Calculated properties

formula; system; functional; remark; lg of the substrate-to-substrate uptake rate ratio, W(110) divided by SiO2, T = 150 °C; lg of the substrate-to-substrate uptake rate ratio, W(110) divided by SiO2, T = 250 °C; lg of the substrate-to-substrate uptake rate ratio, W(110) divided by SiO2, T = 350 °C
bare tungsten(110) versus amorphous SiO2, OH coverage 4.1 nm⁻²; "initial uptake of (cyclopentadienyl)tris(dimethylamido)hafnium after the inhibitor 1-hexyne (100 Pa; a full layer wherever it stays), gas-phase precursor at a pressure of 10 Pa"; transition-state theory on rev-vdW-DF2//r2SCAN+rVV10 (no better than guessing on published processes); "this method missed its lab check on sticking probabilities; first steps on ideal surfaces, not a film's selectivity; one patch of a glass that a learned potential made; the slab has a lower form; this approach missed its lab check on selectivity; uptake on W(110) is rough"; -69.1; -58.0; -50.4